PtCu₂Sn₄ (space group R3̄m, rhombohedral), 119Sn Mössbauer resonance
functional: r2SCAN meta-GGA
mean isomer shift δ with respect to CaSnO₃ or SnO₂: 2.14 mm/s

Ni₁₀Sn₅P₃ (space group P1̄, triclinic), 119Sn Mössbauer resonance
functional: r2SCAN meta-GGA
mean isomer shift δ with respect to CaSnO₃ or SnO₂: 1.82 mm/s

MgRh₂Sn₄ (space group R3̄m, rhombohedral), 119Sn Mössbauer resonance
functional: r2SCAN meta-GGA
mean isomer shift δ with respect to CaSnO₃ or SnO₂: 1.84 mm/s

SnO (space group P2₁2₁2₁, orthorhombic), 119Sn Mössbauer resonance
functional: r2SCAN meta-GGA
mean isomer shift δ with respect to CaSnO₃ or SnO₂: 2.63 mm/s

ScVPt₂Sn₂ (space group Pmn2₁, orthorhombic), 119Sn Mössbauer resonance
functional: r2SCAN meta-GGA
mean isomer shift δ with respect to CaSnO₃ or SnO₂: 1.53 mm/s

CaAu₄Sn₅ (space group Immm, orthorhombic), 119Sn Mössbauer resonance
functional: r2SCAN meta-GGA
mean isomer shift δ with respect to CaSnO₃ or SnO₂: 2.26 mm/s

La₂Pd₅Sn₃ (space group Ibam, orthorhombic), 119Sn Mössbauer resonance
functional: r2SCAN meta-GGA
mean isomer shift δ with respect to CaSnO₃ or SnO₂: 1.73 mm/s

Ba₂AgSn₃ (space group Fmmm, orthorhombic), 119Sn Mössbauer resonance
functional: r2SCAN meta-GGA
mean isomer shift δ with respect to CaSnO₃ or SnO₂: 1.94 mm/s